{"compound": "a-InGaZnO4 obtained at a quenching rate of 3 K ps⁻¹", "system": "O atom (bonded to 2 In, 1 Ga and 1 Zn; 2.72 Å from the defect) at an O vacancy (charge +2; the missing O was bonded to 1 In, 2 Ga and 1 Zn; nearest metals In at 2.2 Å, Zn at 2.4 Å, Ga at 2.5 Å, Ga at 2.8 Å and In at 3.1 Å)", "method": "LAK on r²SCAN geometries", "remark": "such values missed their lab check; a learned potential made the glass", "¹⁷O quadrupolar coupling constant C_Q [MHz]": -3.79}